Simulation summary

adsorbate-free Ru(0001), B atom (in BH2; bonded to 2 H, and to 3 Ru of the surface) of the adsorbed product of the step BH3 → BH2* + H*, surface coverage 0.99 nm⁻² | r²SCAN+rVV10 (remark: the product may have lower forms) | interatomic distance between bonded B and H atoms: 1.32 Å | length of the shortest bond from boron to surface ruthenium: 2.06 Å | longest B–Ru bond length to the surface: 2.09 Å | height above the topmost non-hydrogen atom of the adsorbate-free surface: 1.3 Å
MgO, B_{Mg}-H_{i} complex, charge state 0, C_3v symmetry | HSE06 at r²SCAN's lattice | B–H bond length at the defect: 1.141 Å